Computed values

Task: estimate the PBEsol result for ScMnFe₂C (P4/mmm).
Answer: spin polarisation near the Fermi level -43.49 % and largest spin moment on one atom 1.643 μB

Task: estimate the MS2 result for YZr₂Co₃ (P4/mmm).
Answer: spin polarisation near the Fermi level 46.87 %

Task: estimate the PBEsol result for RbCuGaF₆ (P312).
Answer: spin polarisation near the Fermi level -100 % and largest spin moment on one atom 0.743 μB

Q: What does PBEsol give for TiFe₃In₂ (P4/mmm)?
A: The spin polarisation near the Fermi level is -54.79 % and the largest spin moment on one atom is 2.260 μB.

Q: What does PBEsol give for Pr2ZrO2 (I4/mmm)?
A: The spin polarisation near the Fermi level is 70.16 %, the largest spin moment on one atom is 1.963 μB, the shear modulus (Hill average) is 24.44 GPa, the Young's modulus (Hill average) is 62.59 GPa, the elastic constant C11 is 107.5 GPa and the elastic constant C12 is 32.33 GPa.

Q: What does PBEsol give for NiTaF₆ (P4/mmm) (P4/mmm-ordered, unlike-pair fraction 33%)?
A: The spin polarisation near the Fermi level is -28.36 %, the largest spin moment on one atom is 1.645 μB and the energy relative to the Fm-3m order is 298.8 meV/atom.

Task: estimate the vdW-DF-cx result for Sc₅Co₄Si (P4/mmm) (remark: doubtful).
Answer: spin polarisation near the Fermi level 30.79 %

Task: estimate the PBEsol result for TiVMo₂O₆ (R3) (+2% axial strain in the [0001] direction) (remark: doubtful).
Answer: spin polarisation near the Fermi level -35.86 %, energy relative to the unstrained cell 3.179 meV/atom and uniaxial stress, positive in tension 5.070 GPa

Task: estimate the PBEsol result for TaNi₇ (Fm3̄m) (-1.5% axial strain in the [110] direction) (remark: doubtful).
Answer: spin polarisation near the Fermi level -16.08 % and largest spin moment on one atom 0.214 μB

Task: estimate the MVS result for Cr₃Fe (Cmcm) (remark: doubtful).
Answer: spin polarisation near the Fermi level -1.60 % and largest spin moment on one atom 3.080 μB

Task: estimate the HSE06 result for Co₆Li₂CdSi₃ (Cmmm) (in the unit cell of Co₆Zn₂CdSi₃).
Answer: spin polarisation near the Fermi level -15.22 % and largest spin moment on one atom 0.922 μB

Task: estimate the r²SCAN result for BaEuAg₂Cu₂Ge₄ (C222) (+2% axial strain in the [001] direction).
Answer: spin polarisation near the Fermi level 36.63 %, largest spin moment on one atom 6.831 μB, energy relative to the unstrained cell 1.877 meV/atom and uniaxial stress, positive in tension 1.454 GPa